formula  symmetry  system  functional  remark  result
gas-phase ligand-exchange reaction MoHCl₄ + AlH₃ → MoH₂Cl₃ + AlH₂Cl  -  -  CCSD(T)//ωB97X-D3(BJ)  not checked against measurements  enthalpy of reaction at 298 K -120.5 kJ mol⁻¹
amorphous SiBCN with 8 at.% H (Si₂₈B₂₄N₅₄C₈H₁₀ model)  -  reaction B-C + CH3OH → B-OCH3 + H-C of one molecule with one B-C bond, at one 1.6 Å bond picked as typical, with the attacked B bonded to 2 N and 1 C, and the leaving C to 4 B at angles of 108°, 118° and 119° to the bond, before the molecule comes  r2SCAN+rVV10  the glass is a bond-switching model  Bader charge on B at the site of attack 2.16 e; atoms-in-molecules (AIM) net charge of the leaving carbon -2.48 e
Ti2N  P42/mnm  Pd migration by the interstitial mechanism  r2SCAN meta-GGA  -  local magnetic moment on Pd in the transition state 0 μ_B; saddle-point relaxation volume 14.7 Å³; shortest Pd-Ti interatomic distance at the saddle point 2.24 angstrom; shortest Pd-N interatomic distance at the saddle point 2.57 angstrom
a Si vacancy near the interface of SiO2 on Si0.75Ge0.25(001) strained to Si  -  0.9 Å into the Si0.75Ge0.25 from interface 1, at a site bonded to 2 O + 2 Si  HISS  one site in one model; the defect moves or rebonds away from this site; includes a wider rearrangement of the stack; not converged with the cell's size; the same calculation in HSE06 missed its lab check  thermodynamic charge-state transition energy (0/-1) from the valence band top of Si₀.₇₅Ge₀.₂₅ 0.80 eV
an In vacancy near the interface of Al2O3 on In-terminated InP(001)  -  6.5 Å into the InP from interface 1, the upper cation-terminated (001) face of InP against Al2O3, at a site bonded to 4 P  r2SCAN meta-GGA  one site in one model; a metastable level in HSE06; the same calculation in HSE06 missed its lab check  thermodynamic charge-state transition energy (-2/-3) from the valence band top of InP 0.79 eV
SiCl2 adsorbed on Rh(100)  -  -  RPBE//rev-vdW-DF2  the same calculation in rev-vdW-DF2 missed its lab check on binding energies; some starts fell apart, so it may be short-lived  adsorption free energy in the harmonic approximation at 200 °C and 10 Pa -1.33 eV; adsorption free energy in the harmonic approximation at 300 °C and 10 Pa -1.07 eV; adsorption free energy in the harmonic approximation at 400 °C and 10 Pa -0.82 eV
otherwise H-covered Si(001)-2×1  -  gain peak (mostly the symmetric B-H stretch of BH2 bonded to two Si) in the infrared difference spectrum (after less before, reacting groups only, field normal to the surface, 20 cm-1 line width) of the step B2H6(g) → BH3* + BH3(g) (at the two atoms of one dimer (bare Si and bare Si)), 2.4 nm² cell  r2SCAN+rVV10  not checked against measurements; the product may have lower forms  IR intensity increase ΔI per cell, as one line of the same peak height 22 km/mol
lithium-doped cubic rocksalt ZnO (8.33% of cation sites) with a compensating oxygen deficiency of 4.17% of the O sites  -  σ = 0, single SQS configuration, Zn₄₄Li₄O₄₆  HSE06 on r2SCAN+rVV10 geometries  the same calculation in r2SCAN+rVV10 missed its lab check  energy difference from the wurtzite phase, E − E_wurtzite 199.6 meV per formula unit
monoclinic P21/c HfO₂ co-doped with Si (6.25%) and Ti (6.25%) on the cation sublattice  -  σ = 0, single SQS configuration, Hf₂₈Si₂Ti₂O₆₄  DFT-LDA  not checked against measurements; a more distorted form of the stress-free monoclinic phase is lower  ⟨ε∞⟩ 5.06
layered hexagonal (held flat) ZnO with La on 4.17% of the cation sites and compensating vacancies on 2.08% of the cation sites  -  stress-free, one quasi-random Zn45La2O48 cell  r2SCAN+rVV10  not checked against measurements  energy difference from the wurtzite phase, E − E_wurtzite 116.1 meV per formula unit
ferroelectric o-phase (Pca21) Hf₀.₅Zr₀.₅O₂ (001) layer between two grounded W (110) contacts  -  8 cation planes thick, ordered alloy, bcc W strained to fit the film, abrupt single-domain model, polarization counted from cubic fluorite, with Sr in place of all the outermost cations and 1 O removed for each outermost cation at its top interface, polarized away from the top interface  LDA on r2SCAN+rVV10 geometries  the same calculation in HSE06 missed its lab check  electron Schottky barrier height with polarization pointing away from the interface 0.75 eV; conduction-band offset from the electrode Fermi level (P toward the interface) 1.73 eV; p-type Schottky barrier with polarisation pointing away from the interface 3.25 eV; hole Schottky barrier height with polarization pointing toward the interface 2.27 eV
reaction Mo(C6H6)2(g) + Si2H6(g) → MoSi2(s) + C6H6(g) + 3 C2H2(g) + 3 H2(g)  -  -  RPBE//rev-vdW-DF2  this method missed its lab check, putting depositions too far uphill  reaction energy (electronic) 3.26 eV; reaction free energy at 200 °C with each gas at 1 bar -0.47 eV; reaction free energy at 300 °C with each gas at 1 bar -1.17 eV; reaction free energy at 400 °C with each gas at 1 bar -1.88 eV
MFM capacitor at V = 0 (film: Pca21 Hf₀.₅Zr₀.₅O₂ (001), both electrodes: TiN (111) with Ti termination)  -  8 cation planes thick, ordered alloy, rock-salt TiN strained to fit the film, single domain, polarization counted from cubic fluorite, with Ga in place of all the outermost cations and 1/2 O removed for each outermost cation at its top interface, polarized away from the top interface  PBEsol with a finer k-mesh on r2SCAN+rVV10 geometries  the same calculation in HSE06 missed its lab check; an interface reacted; the film became distorted at an interface  electron Schottky barrier height with polarization pointing away from the interface 1.93 eV; conduction-band offset from the electrode Fermi level (P toward the interface) 0.27 eV; p-type Schottky barrier with polarisation pointing away from the interface 2.14 eV; hole Schottky barrier height with polarization pointing toward the interface 3.80 eV
LiNbO3-type LiTaO₃  -  Fe substituting for Li (Fe(Li))  r2SCAN meta-GGA  -  nearest-neighbour distance dNN of Fe (neighbour: O), charge +4 1.83 angstrom; Fe displacement from the ideal lattice site, charge state +4 0.27 angstrom; nearest-neighbour distance dNN of Fe (neighbour: O), charge +2 1.95 angstrom; Fe displacement from the ideal lattice site, charge state +2 0.08 angstrom; nearest-neighbour distance dNN of Fe (neighbour: O), charge +1 2.06 angstrom; Fe displacement from the ideal lattice site, charge state +1 0.17 angstrom
Si(001)/nitrided SiO₂/HfO₂ stack  -  Si atom (bonded to 1 F at 1.59 Å, 1 O at 1.64 Å and 2 Si at 2.34 Å; bonded to the added F; 0.5 Å into the Si from the Si/SiO2 interface at the channel's upper face) at a Si dangling bond (backed by two Si and one O) with added F (charge 0; 0.2 Å into the amorphous SiO2 from the Si/SiO2 interface at the channel's upper face) in a stack  HSE06 ΔSCF  atoms' shifts narrowly missed their lab check; one small model of the interface; the frozen core made Si's shifts 12% too large in test molecules  Si 2p CLS vs. the same atom with the defect absent 0.87 eV
reaction Ir(C2H4)2(Cp)* → Ir(C2H4)2* + (Cp)* on Ir(211) precovered with 7.7 NH per nm²  -  slab cell with a surface area of 1.82 nm²  rev-vdW-DF2  this method missed its lab check on clean surfaces' barriers  apparent activation barrier, referenced to the gas-phase reactant -0.85 eV; ΔΔE_TS (covered − clean, each vs. gas phase) 4.05 eV